Calculated properties

When SrPdIn$_2$ in Cmcm is calculated with G₀W₀@r2SCAN, the lifetime of electrons at 2 eV by G0W0 is 9.2 fs, the inelastic mean free path of electrons at 2 eV by G0W0 is 4.3 nm, the inelastic mean free path of electrons at 5 eV by G0W0 is 0.9 nm, the lifetime of holes at 2 eV by G0W0 is 6.9 fs and the inelastic mean free path of holes at 2 eV by G0W0 is 3.0 nm.
When Y$_4$GeTe$_3$ in R$\bar{3}$m (start: r²SCAN) is calculated with G₀W₀@r2SCAN, the lifetime of electrons at 2 eV by G0W0 is 4.2 fs, the inelastic mean free path of electrons at 2 eV by G0W0 is 1.5 nm, the lifetime of holes at 2 eV by G0W0 is 6.4 fs, the inelastic mean free path of holes at 2 eV by G0W0 is 1.62 nm and the inelastic mean free path of electrons at 5 eV by G0W0 is 0.7 nm.
When C14 VBe$_2$ in P6$_3$/mmc is calculated with G₀W₀@r2SCAN, the lifetime of electrons at 2 eV by G0W0 is 4.5 fs, the inelastic mean free path of electrons at 2 eV by G0W0 is 1.1 nm, the inelastic mean free path of electrons at 5 eV by G0W0 is 0.4 nm, the lifetime of holes at 2 eV by G0W0 is 3.3 fs and the inelastic mean free path of holes at 2 eV by G0W0 is 1.0 nm.
When SrPtSn in Pnma is calculated with G₀W₀@r2SCAN, the lifetime of electrons at 2 eV by G0W0 is 9.2 fs, the inelastic mean free path of electrons at 2 eV by G0W0 is 3.0 nm, the inelastic mean free path of electrons at 5 eV by G0W0 is 0.8 nm, the lifetime of holes at 2 eV by G0W0 is 5.2 fs and the inelastic mean free path of holes at 2 eV by G0W0 is 1.7 nm.
When Au5ZnGa in Cmcm is calculated with G₀W₀@r2SCAN, the lifetime of electrons at 2 eV by G0W0 is 16.2 fs, the inelastic mean free path of electrons at 2 eV by G0W0 is 12.4 nm, the inelastic mean free path of electrons at 5 eV by G0W0 is 2.9 nm, the lifetime of holes at 2 eV by G0W0 is 16.2 fs and the inelastic mean free path of holes at 2 eV by G0W0 is 9.7 nm.
When Nb4As3 in Cmcm is calculated with G₀W₀@r2SCAN, the lifetime of electrons at 2 eV by G0W0 is 6.0 fs, the inelastic mean free path of electrons at 2 eV by G0W0 is 1.2 nm, the inelastic mean free path of electrons at 5 eV by G0W0 is 0.38 nm, the lifetime of holes at 2 eV by G0W0 is 8.3 fs and the inelastic mean free path of holes at 2 eV by G0W0 is 1.5 nm.
When V$_3$P in P4$_2$/n is calculated with G₀W₀@r2SCAN, the lifetime of electrons at 2 eV by G0W0 is 5.3 fs, the inelastic mean free path of electrons at 2 eV by G0W0 is 0.5 nm, the inelastic mean free path of electrons at 5 eV by G0W0 is 0.3 nm, the lifetime of holes at 2 eV by G0W0 is 4.6 fs and the inelastic mean free path of holes at 2 eV by G0W0 is 0.4 nm.
When NiSi2 in Fm-3m is calculated with G₀W₀@r2SCAN, the lifetime of electrons at 2 eV by G0W0 is 10.6 fs, the inelastic mean free path of electrons at 2 eV by G0W0 is 8.9 nm, the inelastic mean free path of electrons at 5 eV by G0W0 is 4.1 nm, the lifetime of holes at 2 eV by G0W0 is 13.1 fs and the inelastic mean free path of holes at 2 eV by G0W0 is 8.99 nm.
When Sr$_3$Pt$_2$ in R$\bar{3}$ is calculated with G₀W₀@r2SCAN, the lifetime of electrons at 2 eV by G0W0 is 3.9 fs, the inelastic mean free path of electrons at 2 eV by G0W0 is 0.7 nm, the inelastic mean free path of electrons at 5 eV by G0W0 is 0.4 nm, the lifetime of holes at 2 eV by G0W0 is 11.4 fs and the inelastic mean free path of holes at 2 eV by G0W0 is 0.7 nm.
When Sr$_2$CaPd in Pnma is calculated with G₀W₀@r2SCAN, the lifetime of electrons at 2 eV by G0W0 is 3.12 fs, the inelastic mean free path of electrons at 2 eV by G0W0 is 0.5 nm, the inelastic mean free path of electrons at 5 eV by G0W0 is 0.2 nm, the lifetime of holes at 2 eV by G0W0 is 4.0 fs and the inelastic mean free path of holes at 2 eV by G0W0 is 1.1 nm.
When Ti$_2$CAs in P6$_3$/mmc is calculated with G₀W₀@r2SCAN, the lifetime of electrons at 2 eV by G0W0 is 6.3 fs, the inelastic mean free path of electrons at 2 eV by G0W0 is 1.9 nm, the inelastic mean free path of electrons at 5 eV by G0W0 is 0.4 nm, the lifetime of holes at 2 eV by G0W0 is 7.1 fs and the inelastic mean free path of holes at 2 eV by G0W0 is 3.7 nm.
We ran G₀W₀@r2SCAN on LiSb$_2$Te$_4$ in R$\bar{3}$m and found that its lifetime of electrons at 2 eV by G0W0 is 11.5 fs, its inelastic mean free path of electrons at 2 eV by G0W0 is 4.4 nm, its inelastic mean free path of electrons at 5 eV by G0W0 is 2.76 nm, its lifetime of holes at 2 eV by G0W0 is 3.2 fs and its inelastic mean free path of holes at 2 eV by G0W0 is 1.7 nm.